[HSE12s] Hf4Se, (100) film, about 8 Å thick, with Ti for the outermost Hf: calculated bandgap energy = 0.00 eV